First-principles data

An iron-on-copper substitution (FeCu) (4-fold site) in SrCu₇O₁₂ (Im-3) (site fraction 1/14) was studied in r2SCAN+rVV10, where its electronic DOS in a window of about ±0.4 eV centered on the Fermi energy equals 0.393 states/eV per atom, its spin polarization near the Fermi level equals -0.22 %, its net spin magnetic moment per cell equals 3.512 Bohr magnetons and its max. atomic spin moment m_s equals 3.173 Bohr magnetons.

Within LDA, PtCu₂Ni₄ (P-1) is found to have an electronic DOS in a window of about ±0.4 eV centered on the Fermi energy of 1.424 states/eV per atom, a spin polarization near the Fermi level of -37.75 % and a max. atomic spin moment m_s of 0.462 Bohr magnetons.

Zr₅AgIn₄ (P4/mmm) was studied in GGA-PBEsol, where its electronic DOS in a window of about ±0.4 eV centered on the Fermi energy equals 0.680 states/eV per atom.

Hf₂Pd₃In (P-3m1) was studied in HSE, where its electronic DOS in a window of about ±0.4 eV centered on the Fermi energy equals 0.466 states/eV per atom.

A neutral lanthanum-on-platinum antisite (LaPt) (site 1 of 3) in ordered LaPt₂Ge₀.₅Si₁.₅ (P-4m2) (30-atom supercell) was studied in HISS, where its electronic DOS in a window of about ±0.4 eV centered on the Fermi energy equals 0.335 states/eV per atom.

Within vdW-DF-C09, BaPdP (P2₁3) is found to have an electronic DOS in a window of about ±0.4 eV centered on the Fermi energy of 0.431 states/eV per atom.

Within HSE, Mg₃RhZn₈ (Cm) is found to have an electronic DOS in a window of about ±0.4 eV centered on the Fermi energy of 0.186 states/eV per atom.

ordered HfS₁.₂₅Se₀.₅Te₀.₂₅ (Cm) was studied in HSE06+D3(BJ) (remark: doubtful: the average over energy may be far from the value at the Fermi level itself, and can even change the other way), where its electronic DOS in a window of about ±0.4 eV centered on the Fermi energy equals 0.067 states/eV per atom.

Within BEEF-vdW, Hf6Si2P (P31m) is found to have an electronic DOS in a window of about ±0.4 eV centered on the Fermi energy of 0.378 states/eV per atom.

TaNb₂Ge₆ (C222) was studied in GGA-PBEsol, where its electronic DOS in a window of about ±0.4 eV centered on the Fermi energy equals 0.346 states/eV per atom.

Within GGA-PBEsol, a neutral ruthenium-on-chromium antisite (RuCr) in CrRu₃ (Imm2) (36-atom supercell) is found to have an electronic DOS in a window of about ±0.4 eV centered on the Fermi energy of 0.939 states/eV per atom.

Within r2SCAN+SOC, BaLa₃Ag₄ (P4/mmm) is found to have an electronic DOS in a window of about ±0.4 eV centered on the Fermi energy of 0.884 states/eV per atom.

Within revTPSS, a neutral vacancy on the nitrogen sublattice (VN) in ordered Hf₀.₅Ti₀.₅N (I4₁/amd) (32-atom supercell) is found to have an electronic DOS in a window of about ±0.4 eV centered on the Fermi energy of 0.397 states/eV per atom.

IrCo₃Al₄ (P4/mmm) was studied in LDA (remark: doubtful: the average over energy may be far from the value at the Fermi level itself, and can even change the other way), where its electronic DOS in a window of about ±0.4 eV centered on the Fermi energy equals 0.421 states/eV per atom.

Within r²SCAN, Ti₂WCo₃Ge₃ (Amm2) is found to have an electronic DOS in a window of about ±0.4 eV centered on the Fermi energy of 0.638 states/eV per atom, a spin polarization near the Fermi level of -4.56 % and a max. atomic spin moment m_s of 0.951 Bohr magnetons.

Within HSE, a selenium-on-sulfur substitution (SeS) (6-fold site) in Ta₃S₄ (P6₃/m) (site fraction 1/16) is found to have an electronic DOS in a window of about ±0.4 eV centered on the Fermi energy of 0.297 states/eV per atom.

Within LDA, Ga substituting for Au in Rh2AuIn (P4/mmm) (25% Ga) is found to have an electronic DOS in a window of about ±0.4 eV centered on the Fermi energy of 0.766 states/eV per atom.

An arsenic-on-aluminum substitution (AsAl) in gamma-titanium monoaluminide (12.5% As-doped) was studied in OFR2, where its electronic DOS in a window of about ±0.4 eV centered on the Fermi energy equals 0.747 states/eV per atom.

Within MS-PBEl, a barium-on-lanthanum substitution (BaLa) (6-fold site) in La₃RuTe₂ (I4/mmm) (site fraction 1/15) is found to have an electronic DOS in a window of about ±0.4 eV centered on the Fermi energy of 0.489 states/eV per atom.

Within GGA-PBEsol, Co₂Al₅ (P6₃/mmc) is found to have an electronic DOS in a window of about ±0.4 eV centered on the Fermi energy of 0.282 states/eV per atom.

Within HSE, Zr2MoGe6 (C222) is found to have an electronic DOS in a window of about ±0.4 eV centered on the Fermi energy of 0.248 states/eV per atom.

Within rev-vdW-DF2, Hg substituting for Pd in Ti3Pd (Pm-3n) (1 in 8) is found to have an electronic DOS in a window of about ±0.4 eV centered on the Fermi energy of 1.305 states/eV per atom.

MnFe₂Al (Fm-3m) was studied in r2SCAN+rVV10 (remark: not the ground state), where its electronic DOS in a window of about ±0.4 eV centered on the Fermi energy equals 0.958 states/eV per atom, its spin polarization near the Fermi level equals -43.37 % and its max. atomic spin moment m_s equals 2.693 Bohr magnetons.

Within r²SCAN, a neutral Ir vacancy (4-fold site) in LaIr2Ga2 (P4/nmm) (30-atom cell) is found to have an electronic DOS in a window of about ±0.4 eV centered on the Fermi energy of 0.546 states/eV per atom.

Within optPBE-vdW, a neutral interstitial xenon atom (Xeᵢ) in Zr₂S₃ (P-31c) (40-atom supercell) is found to have an electronic DOS in a window of about ±0.4 eV centered on the Fermi energy of 0.526 states/eV per atom.

Within BEEF-vdW, Pb substituting for Ag (next to 8 Ag and 4 Ga) in Ag6GaSn (P4/mmm) (1 in 24) (remark: doubtful) is found to have an electronic DOS in a window of about ±0.4 eV centered on the Fermi energy of 0.307 states/eV per atom.

Within r²SCAN, V₃W₆Cr₂ (C2/m) is found to have an electronic DOS in a window of about ±0.4 eV centered on the Fermi energy of 0.519 states/eV per atom.

Within r2SCAN+SOC, a tin-on-silicon substitution (SnSi) in NiSiP₂ (P3m1) (11.1% Sn-doped) is found to have an electronic DOS in a window of about ±0.4 eV centered on the Fermi energy of 0.363 states/eV per atom.

A niobium-on-tantalum substitution (NbTa) (site 2 of 3) in TiTa₃Mo₄ (P4/mmm) (site fraction 1/12) was studied in BEEF-vdW, where its electronic DOS in a window of about ±0.4 eV centered on the Fermi energy equals 1.054 states/eV per atom.

Within r²SCAN, Li substituting for Mn in L12 MnPt3 (Pm-3m) (1 in 8) is found to have an electronic DOS in a window of about ±0.4 eV centered on the Fermi energy of 0.712 states/eV per atom, a spin polarization near the Fermi level of 14.20 %, a net spin magnetic moment per cell of 31.89 Bohr magnetons and a max. atomic spin moment m_s of 4.147 Bohr magnetons.

A neutral vacancy on the tungsten sublattice (VW) in BaSrCoWO₆ (F-43m) (40-atom supercell) was studied in N12 (remark: not the ground state), where its electronic DOS in a window of about ±0.4 eV centered on the Fermi energy equals 0.330 states/eV per atom, its spin polarization near the Fermi level equals -62.40 %, its net spin magnetic moment per cell equals 10.14 Bohr magnetons and its max. atomic spin moment m_s equals 1.871 Bohr magnetons.

Within GGA-PBEsol, a palladium-on-nickel substitution (PdNi) (site 1 of 4) in Ni₉In₂Sn (P4/mmm) (site fraction 1/36) (remark: doubtful: two programs disagree under PBEsol) is found to have an electronic DOS in a window of about ±0.4 eV centered on the Fermi energy of 1.101 states/eV per atom, a net spin magnetic moment per cell of 5.689 Bohr magnetons and a max. atomic spin moment m_s of 0.227 Bohr magnetons.